DFT results

Crystal  Case  Functional  Remark  Vibrational frequency of B in the fixed host (lowest of three modes) [cm⁻¹]  Vibrational frequency of B in the fixed host (middle of three modes) [cm⁻¹]  Vibrational frequency of B in the fixed host (highest of three modes) [cm⁻¹]
added boron atom in amorphous Ti₆₀Ni₄₀  in one cell, at the most stable site, with nearby atoms Ni 1.97, Ni 2.08, Ni 2.13, Ti 2.25, Ti 2.30, Ti 2.31, Ti 2.36, Ti 2.43 Å away  r²SCAN  a learned potential made the glass  461  523  614
added boron atom in amorphous TiSi  in one cell, at the most stable site, with nearby atoms Si 2.06, Si 2.08, Ti 2.19, Ti 2.26, Ti 2.27, Ti 2.37, Ti 2.38 Å away  r²SCAN  a learned potential made the glass  490  550  633
added boron atom in amorphous Ti₄₂Si₈N₅₀  in one cell, at the highest saddle of the easiest endless path, with nearby atoms N 1.50, N 1.55, Ti 2.24, Ti 2.44, Ti 2.44, Ti 2.46, Ti 2.83 Å away  r²SCAN  a learned potential made the glass; no mode is imaginary here, as the unstable one also moves the host  211  602  840
B absorbed interstitially below the TiN(100) surface  areal boron concentration 1.4 nm⁻², lowest-energy configuration with the atom in the first 2.15 Å below the surface  rev-vdW-DF2  -  635  712  807
B adsorbed on Si-terminated PtSi(011)  axes b < a < c, 1.3 B atoms/nm², most stable site  rev-vdW-DF2  metastable, as a structure with a displaced host atom lies lower  220  421  796